Computed values

zinc-blende GaP (space group F-43m), vacancy of Ga next to a vacancy of P, charge -2 / r²SCAN (remark: such values missed their lab check, which had only other elements; one k-point can split like atoms by about 0.3 eV) / initial-state Ga 2p binding-energy shift from the perfect crystal (mean over 2 atoms 2.6 Å from the defect's centre) 0.09 eV / initial-state P 2p binding-energy shift from the perfect crystal (mean over 2 atoms 2.7 Å from the defect's centre) -1.41 eV / initial-state P 2p binding-energy shift from the perfect crystal (one atom 2.8 Å from the defect's centre) -1.45 eV / initial-state Ga 2p binding-energy shift from the perfect crystal (one atom 3.2 Å from the defect's centre) 0.36 eV / initial-state P 2p binding-energy shift from the perfect crystal (mean over 2 atoms 3.8 Å from the defect's centre) -0.42 eV / initial-state Ga 2p binding-energy shift from the perfect crystal (mean over 2 atoms 3.9 Å from the defect's centre) -0.78 eV
monoclinic gallium oxide, Be–Si defect pair (Be(Ga)–Si(Ga)), Ga site (4 × O, 1.84–1.87 Å), q = 0 / r²SCAN (remark: such values missed their lab check, which had only other elements) / initial-state Ga 2p binding-energy shift from the perfect crystal (one atom 2.8 Å from the defect's centre) 0.08 eV / initial-state Ga 2p binding-energy shift from the perfect crystal (one atom 2.9 Å from the defect's centre) 0.14 eV / initial-state Ga 2p binding-energy shift from the perfect crystal (one atom 3.5 Å from the defect's centre) -0.11 eV / initial-state Ga 2p binding-energy shift from the perfect crystal (mean over 2 atoms 4.1 Å from the defect's centre) -0.09 eV / initial-state Ga 2p binding-energy shift from the perfect crystal (mean over 2 atoms 4.2 Å from the defect's centre) 0.22 eV / initial-state Ga 2p binding-energy shift from the perfect crystal (one atom 4.4 Å from the defect's centre) -0.16 eV